Simulation summary

α-cristobalite SiO<sub>2</sub>(101) slab with single (Q3) silanols at a coverage of 4.9 nm⁻², surface O atom (bonded to Si, and to Al of the adsorbate; 0.3 Å below the adsorbate-free surface's top heavy atom) beside the adsorbed product of the step O-H* + AlMe2(OiPr) → O-AlMe(OiPr)* + CH4, θ = 0.61 nm⁻² by PBEsol ΔSCF on r²SCAN+rVV10 geometries (remark: its lab check passed, but had no case like this; the product may have lower forms) => core-level O 1s binding energy (from the vacuum level of the adsorbate-free surface, calibrated to one measured line) 536.76 eV, core-level O 1s binding-energy shift (relative to the substrate's own line) -1.18 eV